Calculated properties

## Zr₂VN₃ (space group #71)
DFT (LDA) results
total magnetic moment per atom: 0.00 μ_B/atom

## WTi5Al2 (space group P-4m2)
BEEF-vdW results
total magnetic moment per atom: 0.15 μ_B/atom

## HfPdFeGa (space group #119), +1.2% shear strain between [001] and [110]
hybrid DFT (HSE06) results
total magnetic moment per atom: 0.00 μ_B/atom

## SrFeBi₂O₆ (space group #146), +1% uniaxial strain along [0001]
DFT-PBEsol results
total magnetic moment per atom: 0.40 μ_B/atom

## MoCrPt₆ (space group #123)
BEEF-vdW results
total magnetic moment per atom: 0.55 μ_B/atom

## MnB₂SiO₆ (space group #148)
DFT-PBEsol results
total magnetic moment per atom: 0.50 μ_B/atom

## W2Co3Cu (space group R-3m)
DFT (r2SCAN) results
total magnetic moment per atom: 1.07 μ_B/atom

## FeSnPb (space group Ima2), spins ferromagnetic
DFT-PBEsol results
total magnetic moment per atom: 0.61 μ_B/atom

## LiFeSe₂ (space group #166)
r²SCAN+SOC results
total magnetic moment per atom: 1.15 μ_B/atom

## Ni₇Ge (space group #187), +3.6% biaxial strain in the (0001) plane, other dimensions held
rVV10 results
total magnetic moment per atom: 0.37 μ_B/atom

## Fe3As (space group Pm-3n)
DFT (r2SCAN) results
total magnetic moment per atom: 1.99 μ_B/atom

## Sc2CrCo9 (space group P4/mmm)
PBEsol+SOC results
remark: doubtful
total magnetic moment per atom: 0.65 μ_B/atom

## Mn₂NiIn₃ (space group #123)
PBEsol+SOC results
total magnetic moment per atom: 1.09 μ_B/atom

## TiCrIrZn (space group #216), spins parallel
OFR2 results
total magnetic moment per atom: 0.75 μ_B/atom

## Rb₃CrTe₄ (space group #217), -0.5% biaxial strain in the (001) plane
DFT (r2SCAN) results
total magnetic moment per atom: 0.12 μ_B/atom

## TaRuCoGa (space group #216), -2% biaxial strain in the (111) plane
hybrid DFT (HSE06) results
total magnetic moment per atom: 0.25 μ_B/atom

## SrMnIn₃ (space group #221)
DFT-PBEsol results
total magnetic moment per atom: 0.00 μ_B/atom

## HfV2SnS8 (space group P2/m), on the lattice of TiV2SnS8
optB86b-vdW results
total magnetic moment per atom: 0.15 μ_B/atom

## FeCo₃Ni₄ (space group #71), +1.6% biaxial strain in the (100) plane, other dimensions held
DFT-PBEsol results
total magnetic moment per atom: 1.26 μ_B/atom

## C₁₄H₂₀CuF₁₂N₂O₂ (space group #13)
DFT (LDA) results
total magnetic moment per atom: 0.02 μ_B/atom

## NiZn (space group Pm-3m), on the lattice of NiNb
hybrid DFT (HSE06) results
total magnetic moment per atom: 0.24 μ_B/atom

## Ti₃TaCo₄Ga₄ (space group #25)
DFT (r2SCAN) results
total magnetic moment per atom: 0.53 μ_B/atom

## Mn₂Co₃Ge (space group #164)
DFT (r2SCAN) results
total magnetic moment per atom: 1.50 μ_B/atom

## NbCoSi (space group #216), on the lattice of MoCoSi
DFT (r2SCAN) results
total magnetic moment per atom: 0.00 μ_B/atom